First-principles data

DFT-r2SCAN gives GaErCa in No. 62 a heat of formation of -0.48 eV/atom.
DFT-r2SCAN gives BiAgRb2 in No. 63 a heat of formation of -0.41 eV/atom.
DFT-r2SCAN gives MoLiN2 in No. 160 (remark: the magnetic order is undecided) a magnetic moment per atom of 0.08 μB/atom.
DFT-PBE gives LaN3 in C2/m a volume per atom of 14.5 A^3/atom.
DFT-r2SCAN gives KIO2F2 (potassium difluoroiodate) in No. 29 a crystallographic density D_x of 3.74 g/cm^3 and a cohesive energy per atom of 3.14 eV/atom.
a calculation of effective masses (r2SCAN on HSE06's structure, without spin-orbit coupling) gives Zn2SiO4 (zinc silicate) in No. 122 a direction-averaged hole mass of 5.41 m0, an electron DOS mass of 0.36 m0, a smallest principal value of the conduction-band effective mass tensor of 0.36 m0, an electron effective mass in the heaviest direction of 0.38 m0, an energy separation to the next conduction band at the CBM of 3.89 eV and a hole DOS mass of 15.73 m0.
DFT-r2SCAN predicts that MgSb2 in P-3m1 has a heat of formation of -0.02 eV/atom.
DFT-PBE gives Mg4AlB in P6/mmm a magnetic moment per atom of 0.00 μB/atom.
DFT-r2SCAN gives K2SbO5P in No. 129 a magnetic moment per atom of 0.00 μB/atom.
r2SCAN+rVV10 gives AgNaSe in No. 62 an electron DOS mass of 0.11 m0, a smallest principal value of the conduction-band effective mass tensor of 0.10 m0, an electron effective mass in the heaviest direction of 0.16 m0, an energy separation to the next conduction band at the CBM of 1.56 eV, a hole DOS mass of 1.08 m0 and a smallest principal effective mass of holes of 0.21 m0.
DFT-r2SCAN predicts that Zn3Li2H in No. 164 has a heat of formation of -0.16 eV/atom.
rev-vdW-DF2 predicts that SbOF3 in No. 2 has a heat of formation of -1.96 eV/atom.